Computed values

## Ag4Cu5 (space group Cm), Pd substituting for Cu (site 2 of 5), 1 in 20
DFT-PBEsol results
density of states N(E) averaged over approximately EF ± 0.4 eV: 0.299 states/eV per atom

## Ge4MoTi (space group C2/m, no. 12), neutral vacant Mo site, 36 atoms per supercell
DFT (LDA) results
density of states N(E) averaged over approximately EF ± 0.4 eV: 0.499 states/eV per atom

## VZn3Ga3 (space group R-3m)
DFT-PBEsol results
density of states N(E) averaged over approximately EF ± 0.4 eV: 0.288 states/eV per atom

## Ba2LaPd4Sn3 (space group P-4m2, no. 115), neutral vacant Pd site (site 2 of 3), 30 atoms per supercell
DFT-r2SCAN results
density of states N(E) averaged over approximately EF ± 0.4 eV: 0.601 states/eV per atom

## Ti2Rh (space group I4/mmm), Ag substituting for Rh, 1 in 9
DFT-HSE06 results
density of states N(E) averaged over approximately EF ± 0.4 eV: 0.397 states/eV per atom

## NbS6Sn2 (space group C2/m, no. 12)
HISS results
density of states N(E) averaged over approximately EF ± 0.4 eV: 0.163 states/eV per atom

## Au5In2Pd (space group Pbam, no. 55), In-site Zn, 25% Zn doping
DFT (LDA) results
density of states N(E) averaged over approximately EF ± 0.4 eV: 0.344 states/eV per atom

## AuPtTi6 (space group Pm-3, no. 200)
DFT-r2SCAN results
density of states N(E) averaged over approximately EF ± 0.4 eV: 1.094 states/eV per atom